Simulation summary

reaction Ru(C2H5)Cp(CO)2* → Ru(C2H5)(CO)2* + (Cp)* on Ru(10-15) precovered with 4.1 C2H5 per nm², 1.69 nm² surface supercell by rev-vdW-DF2 (remark: this method missed its lab check on clean surfaces' barriers; the barrier may be far too high, as the path may not begin at the reactant's lowest pose; the saddle has no imaginary mode on a rigid slab; DFT didn't follow the whole path; it binds differently on the clean surface; the clean surface's value is doubtful) => transition-state energy relative to that on the clean surface, both referenced to the gas phase 1.87 eV
Rh(acac)(CO)2* → Rh(acac)(CO)* + CO* step on rhodium (111) bearing 11.4 Al per nm², 1.57 nm² cell, acac: acetylacetonate by optB88-vdW//rev-vdW-DF2 (remark: the same calculation in rev-vdW-DF2 missed its lab check on clean surfaces' barriers; the layer has a lower arrangement that the search missed; the surface itself rearranges; the search may have missed a lower arrangement of the layer; it binds differently on the clean surface) => transition-state energy relative to that on the clean surface, both referenced to the gas phase -0.60 eV
the reaction Ir(C2H4)2(Cp)* → Ir(C2H4)(Cp)* + C2H4* on Ir(211) precovered with 5.5 H per nm², 1.82 nm² cell by RPBE//rev-vdW-DF2 (remark: the clean surface was searched harder than the layer; the clean surface's value is doubtful) => transition-state energy relative to that on the clean surface, both referenced to the gas phase 2.16 eV
N2H4* → 2 NH2* on Mo(110) with 2.3 EtCp/nm² preadsorbed, 1.75 nm² surface supercell by rev-vdW-DF2 (remark: this method missed its lab check on clean surfaces' barriers; the clean surface's cell may differ in width) => transition-state energy relative to that on the clean surface, both referenced to the gas phase 0.76 eV